First-principles data

[DFT-r2SCAN] diffusion of Au along the fcc Cu Σ5 (210)[001] symmetric tilt GB (remark: this method missed its lab check): segregation energy referenced to the solute's lowest-energy site in bulk Cu (negative values favor segregation) = -0.61 eV